crystal; symmetry; functional; shear modulus [GPa]; modulus of elasticity [GPa]; experiment
LuBi₃O₆; R3, #146; r2SCAN; 19; 53; -
CaTaN₂; R-3m, #166; r2SCAN; 158; 381; -
Ba₂Pd(PO₄)₂; C2/m, #12; r2SCAN; 25; 67; -
LiTi₃Pt₂O; Fd-3m, #227; r2SCAN; 71; 188; -
Cu₄Au₅Al; P4/m, #83; r2SCAN; 27; 76; -
Zr₂TiS₃Cl₃; Pmmn, #59; r²SCAN+rVV10; 28; 67; -
Nb₂NiSe₆; P-3m1, #164; r²SCAN+rVV10; 25; 63; -
PtSe; P4₂/mmc, #131; r2SCAN; 25; 71; -
Ni₃GaTe₂; P6₃/mmc, #194; r²SCAN+rVV10; 49; 130; -
HfCoAs; F-43m, #216; r2SCAN; 93; 236; -
Bi2NiO4; P4/ncc; r²SCAN+U; 35; 90; -
TiWO₄; C2/m, #12; r²SCAN+rVV10; 108; 281; -
KBaAs; F-43m, #216; r²SCAN+rVV10; 12; 30; -
ThBeB₃; P4/mbm, #127; PBEsol; 132; 312; -
Ni3Sn-type Ti₃In; -; r2SCAN; 49; 130; -
HgCdAs₂P₂; P4₁, #76; r2SCAN; 26; 67; -
YAg₃In₂; P-3m1, #164; r2SCAN; 21; 57; -
MgAlSiP₃; C222, #21; r2SCAN; 42; 109; -
Hf₄C₂NCl₂; P-3m1, #164; r²SCAN+D4; 44; 112; -
HfNb5Mo6; P-3m1; PBEsol; 70; 191; -
BeO; F-43m, #216; r2SCAN; 166; 399; "BeO (bromellite, P63mc): shear modulus 161.8 GPa (ultrasonic); BeO (wurtzite, P63mc): Young's modulus 310 GPa (ceramic, 298 K)"
SnMoO₂; C2/m, #12; r2SCAN; 32; 86; -
LaBiTc₂O₁₀; P1, #1; r2SCAN; 15; 37; -
MgNb2N3; P63/mcm; PBEsol; 203; 490; -